Relaxed structures from a DFT study of Ca on Zr's site in HfZrO4 (P21)

They can include metastable forms and reference structures, such as a clean host or a free molecule. Learned potentials proposed many of the starting structures, and made any amorphous part.

A periodic cell (CaHf16O64Zr15, charge -2), relaxed in DD-RSH-CAM with forces of up to 0.10 eV/Å left:
96
Lattice="-0.0046 0 10.5321 10.0993 0 5.2652 -0.0023 10.1551 5.266" pbc="T T T"
O 2.209 0.506 1.864
Ca 1.212 2.503 2.507
O 3.02 3.363 3.433
O 5.211 1.282 3.845
O 0.161 6.368 3.813
O 0.07 1.191 3.959
O 0.052 3.88 4.175
O 2.816 0.782 4.539
O 7.863 0.755 4.541
O 2.831 5.85 4.557
Hf 3.879 2.558 5.075
Hf 1.143 0.025 5.429
Hf 1.172 5.061 5.431
O 2.18 8.28 5.941
O 2.198 3.287 5.973
O 7.243 3.26 5.982
O 9.856 1.19 6.415
O 4.873 1.263 6.449
O 4.881 6.346 6.434
O 4.889 3.814 6.694
O 2.166 0.728 7.169
O 7.216 0.711 7.183
O 2.172 5.782 7.183
O 7.235 5.801 7.184
Zr 1.185 2.54 7.745
Zr 6.231 2.516 7.728
Zr 1.191 7.597 7.726
Zr 6.239 7.603 7.733
Zr 3.848 0.006 8.062
Zr 8.934 5.046 8.054
Zr 3.857 5.073 8.063
Zr 3.85 10.14 8.074
O 2.898 3.258 8.578
O 7.899 3.253 8.614
O 2.877 8.317 8.611
O 7.91 8.353 8.616
O 0.155 1.283 9.117
O 5.197 1.267 9.093
O 0.141 6.34 9.082
O 5.205 6.349 9.082
O 0.205 3.807 9.33
O 5.221 3.822 9.36
O 0.177 8.855 9.35
O 5.218 8.882 9.369
O 2.812 0.783 9.805
O 7.813 0.76 9.81
O 2.825 5.862 9.793
O 7.864 5.865 9.815
Hf 3.863 2.547 10.358
Hf 8.91 2.517 10.367
Hf 3.853 7.604 10.357
Hf 8.917 7.601 10.352
Hf 1.179 5.058 10.718
Hf 6.235 5.072 10.706
Hf 6.225 10.151 10.709
O 2.307 3.418 11.175
O 2.211 8.4 11.232
O 7.264 8.374 11.242
O 7.273 3.314 11.263
O 4.869 1.288 11.713
O 9.921 6.329 11.693
O 4.899 6.367 11.677
O 9.903 1.293 11.76
O 4.931 3.829 11.978
O 9.949 3.809 11.996
O 9.928 8.843 11.971
O 4.884 8.889 11.976
O 7.216 0.725 12.444
O 7.236 5.816 12.45
O 2.19 5.861 12.435
Zr 6.242 2.543 13.019
Zr 1.174 7.638 12.98
Zr 6.231 7.614 12.993
Zr 3.849 5.058 13.341
Zr 8.917 5.058 13.327
Zr 8.922 10.152 13.337
Zr 8.904 0.019 13.351
O 7.942 3.259 13.893
O 7.907 8.339 13.889
O 2.86 8.365 13.881
O 5.204 6.361 14.357
O 5.32 3.82 14.627
O 0.149 8.896 14.614
O 5.207 8.896 14.623
O 7.887 5.829 15.092
Hf 3.858 7.597 15.615
Hf 8.915 7.605 15.618
Hf 8.949 2.544 15.659
Hf 6.244 5.06 15.98
Hf 1.167 10.133 15.993
Hf 6.202 10.148 15.976
O 7.253 8.364 16.507
O 9.941 6.403 16.975
O 9.823 3.887 17.111
O 4.877 8.876 17.235
O 9.923 8.924 17.221

A periodic cell (CaHf16O64Zr15, charge -1, atomic moments summing to 0.8 μB), relaxed in DD-RSH-CAM with forces of up to 0.11 eV/Å left:
96
Lattice="-0.0046 0 10.5321 10.0993 0 5.2652 -0.0023 10.1551 5.266" pbc="T T T"
O 2.204 0.512 1.865
Ca 1.117 2.475 2.45
O 2.944 3.357 3.422
O 5.197 1.306 3.847
O 0.173 6.374 3.829
O 0.064 1.192 3.957
O 0.072 3.881 4.156
O 2.832 0.781 4.544
O 7.86 0.756 4.529
O 2.853 5.805 4.525
Hf 3.946 2.514 5.171
Hf 1.153 0.03 5.42
Hf 1.164 5.085 5.426
O 2.227 3.3 5.866
O 2.179 8.271 5.938
O 7.225 3.241 5.974
O 9.837 1.182 6.398
O 4.882 6.324 6.436
O 4.886 1.24 6.462
O 4.899 3.783 6.727
O 2.178 0.742 7.159
O 7.218 0.699 7.186
O 2.175 5.778 7.173
O 7.236 5.795 7.184
Zr 1.173 2.534 7.743
Zr 1.19 7.598 7.731
Zr 6.244 7.599 7.732
Zr 6.253 2.5 7.76
Zr 3.857 5.072 8.073
Zr 8.944 5.056 8.055
Zr 3.845 10.139 8.075
O 2.888 3.253 8.558
O 7.905 3.267 8.618
O 2.881 8.315 8.613
O 7.914 8.349 8.619
O 0.153 1.291 9.101
O 5.184 1.264 9.091
O 0.144 6.34 9.09
O 5.21 6.35 9.095
O 0.197 3.808 9.319
O 5.21 3.817 9.391
O 0.183 8.853 9.351
O 5.222 8.889 9.364
O 2.806 0.766 9.799
O 7.801 0.786 9.805
O 2.827 5.859 9.796
O 7.868 5.865 9.819
Hf 3.85 7.612 10.349
Hf 3.846 2.531 10.356
Hf 8.917 2.524 10.364
Hf 8.929 7.608 10.351
Hf 1.176 5.052 10.714
Hf 6.249 5.075 10.705
Hf 6.247 10.133 10.708
O 2.284 3.395 11.176
O 2.217 8.406 11.239
O 7.272 8.374 11.243
O 7.263 3.323 11.265
O 4.866 1.287 11.711
O 9.914 6.336 11.705
O 4.89 6.365 11.7
O 9.906 1.297 11.754
O 4.881 3.822 12.033
O 9.965 3.816 11.982
O 9.931 8.843 11.968
O 4.891 8.883 11.974
O 7.213 0.735 12.444
O 2.2 5.857 12.432
O 7.227 5.822 12.453
Zr 6.24 2.543 13.019
Zr 1.174 7.641 12.977
Zr 6.259 7.642 12.996
Zr 8.903 0.015 13.339
Zr 8.917 5.066 13.33
Zr 3.915 5.194 13.302
Zr 3.842 10.141 13.337
Zr 8.924 10.147 13.341
O 7.923 3.276 13.896
O 2.874 8.335 13.884
O 7.917 8.347 13.901
O 5.226 6.394 14.362
O 5.235 3.836 14.643
O 0.155 8.902 14.605
O 5.206 8.9 14.631
O 7.886 5.827 15.097
Hf 8.938 2.546 15.645
Hf 3.868 7.6 15.637
Hf 8.921 7.606 15.628
Hf 6.251 5.044 15.99
Hf 1.163 10.127 15.993
Hf 6.203 10.151 15.978
O 7.258 8.372 16.514
O 9.949 6.403 16.984
O 9.796 3.892 17.095
O 4.872 8.866 17.233
O 9.929 8.925 17.215
